Computed values

Formula, Space group, Case, Functional, Density of states N(E) averaged over approximately E_F ± 0.4 eV [states/eV per atom]
monoclinic Al3Ru8Ti5, "P2/m, No. 10", "point defect Zn_Al (site 2 of 2), site fraction 1/6", PBEsol, 0.484